When an Au-for-Al substitution (Au(Al)) in alpha-aluminum oxide (charge +2) is calculated with r2SCAN meta-GGA (remark: such values missed their lab check, which had only other elements), the Al 2p initial-state CLS (binding-energy scale, perfect-crystal reference) of one atom at a distance of 2.8 Å from the defect centre is 1.28 eV, the initial-state EB(defective) − EB(pristine) for Al 2p, averaged over 3 atoms 2.9 Å from the defect center is 0.89 eV and the initial-state EB(defective) − EB(pristine) for Al 2p, averaged over 2 atoms 3.3 Å from the defect center is 0.69 eV.